Task: estimate the RPA+rSE@PBEsol//r2SCAN+rVV10 result for the RuO<sub>4</sub> adsorption complex on OH-covered amorphous Al<sub>2</sub>O<sub>3</sub>, with 7.2 OH groups/nm² (coverage 0.90 per nm², intact) (remark: not checked against measurements; one small patch, and a learned potential made the glass; the surface is metastable, as it has a lower form).
Answer: E<sub>ad</sub> (negative values indicate attraction to the surface) -0.90 eV